DFT results

HSE06 hybrid DFT run on HfZr2Zn3 (P4/mmm) finished: DOS within ~0.2 eV of EF = 0.183 states/eV per atom
DFT (PBEsol) run on YRuSn3(100) surface (I4mm), film 9.3 angstroms in thickness (remark: doubtful: the cells may differ in a second way, such as a distortion that only some of them made, so their differences needn't come from the stated change) finished: DOS within ~0.2 eV of EF = 0.563 states/eV per atom
r²SCAN+D3(BJ)-ATM run on Ca4Al2N(110) surface (I41/amd), film 5.1 angstroms in thickness finished: DOS within ~0.2 eV of EF = 0.632 states/eV per atom
r²SCAN+D3(BJ)-ATM run on Sr2Pd (I4/mcm) finished: DOS within ~0.2 eV of EF = 0.479 states/eV per atom
DFT-LDA run on Mg2PdBi(110) surface (P4/mmm), film 9.3 angstroms in thickness (remark: doubtful) finished: DOS within ~0.2 eV of EF = 0.520 states/eV per atom
HSE06 hybrid DFT run on Ca3AgIn2 (P4/mmm) (remark: doubtful) finished: DOS within ~0.2 eV of EF = 0.412 states/eV per atom
DFT (PBEsol) run on Co5NiGa6 (Cmmm), (010) surface, 6.0 Å film finished: DOS within ~0.2 eV of EF = 0.794 states/eV per atom, maximum local spin moment = 0.000 Bohr magnetons
HSE06 hybrid DFT run on LuFe2Si2(100) surface (I4/mmm), film 3.9 angstroms in thickness finished: DOS within ~0.2 eV of EF = 0.215 states/eV per atom, spin polarisation of the electronic states near the Fermi level = 61.63 %, maximum local spin moment = 2.627 Bohr magnetons
AM05 run on Ti4TaRu5(110) surface (P4/mmm), film 8.7 angstroms in thickness finished: DOS within ~0.2 eV of EF = 0.721 states/eV per atom
r2SCAN meta-GGA run on Sc4ZrRh5(110) surface (P4/mmm), film 9.1 angstroms in thickness (remark: doubtful) finished: DOS within ~0.2 eV of EF = 0.572 states/eV per atom
HSE06 hybrid DFT run on Ba4Zn2In (R-3m) finished: DOS within ~0.2 eV of EF = 0.749 states/eV per atom
HSE06 hybrid DFT run on BaSr2Ca4(11-20) surface (P3m1), film 10.0 angstroms in thickness finished: DOS within ~0.2 eV of EF = 1.083 states/eV per atom
HSE06 hybrid DFT run on TaW2MoP4 (P-6m2) finished: DOS within ~0.2 eV of EF = 0.317 states/eV per atom
r2SCAN meta-GGA run on Sc6Sb5Te(010) surface (C2/m), film 6.2 angstroms in thickness finished: DOS within ~0.2 eV of EF = 0.546 states/eV per atom
SOGGA run on MgNi5 (Cmmm) finished: DOS within ~0.2 eV of EF = 1.323 states/eV per atom, spin polarisation of the electronic states near the Fermi level = -63.50 %, maximum local spin moment = 0.435 Bohr magnetons
HSE06 hybrid DFT run on Cr2CoB2(101) surface (P4/mbm), film 7.8 angstroms in thickness finished: DOS within ~0.2 eV of EF = 0.171 states/eV per atom, spin polarisation of the electronic states near the Fermi level = -0.09 %, maximum local spin moment = 3.349 Bohr magnetons